DFT results

We ran scalar-relativistic Hartree-Fock on a free pair of neutral indium and osmium atoms (lowest electronic state found, spin-unrestricted) (remark: unlike r2SCAN's) and found that its N↑ − N↓ at 1.5 Å separation is 3 and its N↑ − N↓ at 1.6 Å separation is 3. When a free pair of neutral krypton and molybdenum atoms (lowest electronic state found, spin-unrestricted) is calculated with scalar-relativistic r2SCAN, the N↑ − N↓ at 2.2 Å separation is 6, the N↑ − N↓ at 2.4 Å separation is 6, the N↑ − N↓ at 2.6 Å separation is 6, the N↑ − N↓ at 2.8 Å separation is 6, the N↑ − N↓ at 3 Å separation is 6 and the N↑ − N↓ at 3.25 Å separation is 6. When an isolated pair of neutral Na and Mn atoms (lowest electronic state found, spin-unrestricted) is calculated with scalar-relativistic r2SCAN, the N↑ − N↓ at 0.45 Å separation is 2, the N↑ − N↓ at 0.5 Å separation is 2, the N↑ − N↓ at 0.6 Å separation is 2, the N↑ − N↓ at 0.7 Å separation is 2, the N↑ − N↓ at 0.8 Å separation is 2 and the N↑ − N↓ at 0.9 Å separation is 2. When a free pair of neutral bromine and ruthenium atoms (lowest electronic state found, spin-unrestricted) is calculated with scalar-relativistic CCSD(T) (remark: unlike r2SCAN's), the N↑ − N↓ at 1 Å separation is 1 and the N↑ − N↓ at 1.5 Å separation is 1. We ran scalar-relativistic r2SCAN on a free pair of neutral oxygen and krypton atoms (lowest electronic state found, spin-unrestricted) and found that its N↑ − N↓ at 0.6 Å separation is 0.00, its N↑ − N↓ at 0.7 Å separation is 0.00, its N↑ − N↓ at 0.8 Å separation is 0.00, its N↑ − N↓ at 0.9 Å separation is 0.00, its N↑ − N↓ at 1 Å separation is 0.00 and its N↑ − N↓ at 1.1 Å separation is 0.00. When an isolated pair of neutral Mn and Ru atoms (lowest electronic state found, spin-unrestricted) is calculated with scalar-relativistic r2SCAN, the N↑ − N↓ at 0.25 Å separation is 1, the N↑ − N↓ at 0.3 Å separation is 1, the N↑ − N↓ at 0.35 Å separation is 1, the N↑ − N↓ at 0.4 Å separation is 1, the N↑ − N↓ at 0.45 Å separation is 1 and the N↑ − N↓ at 0.5 Å separation is 1. When a free pair of neutral gallium and osmium atoms (lowest electronic state found, spin-unrestricted) is calculated with scalar-relativistic Hartree-Fock (remark: unlike r2SCAN's), the N↑ − N↓ at 1.3 Å separation is 3. We ran scalar-relativistic r2SCAN on the neutral Os atom in vacuum (lowest spin-unrestricted state found) (remark: lacks spin-orbit coupling, which matters here) and found that its net number of unpaired spins is 4.